crystal	space group	functional	shear modulus of elasticity [GPa]	tensile modulus [GPa]
Cu2ZnSnSeS3	P1	r2SCAN	31	81
lithium zinc tantalum oxide LiZnTaO4	Imma	r2SCAN	57	149
intermetallic CsLi2Bi	R-3m	r²SCAN+rVV10	12	28
erbium ruthenium silicide ErRu3Si2	Imma	r2SCAN	76	203
Li4Sc3Zr7Co8Cu3Sn6Sb4	Cm	r2SCAN	73	183
K2Na2BaSrO4	P-3m1	r2SCAN	22	56
GdAl23ZrSi5O48	Pm	r2SCAN	104	263
intermetallic ThZrBi	C2/m	r²SCAN+rVV10	35	93
intermetallic HfZr2Ga	P4/mmm	r2SCAN	59	150
intermetallic LaPdGa	Pnma	r2SCAN	24	64
CoHf3Te6	R-3	r2SCAN	34	81
GaSi18As6	P-31m	r2SCAN	28	70
As2Te2S	R-3m	r²SCAN+rVV10	23	58
SrCaZr10Bi2N5	P-4m2	r2SCAN	53	135
intermetallic NiPt2Cu	R-3m	r2SCAN	85	227
zinc beryllium telluride ZnBe3Te4	P-43m	r²SCAN+rVV10	37	91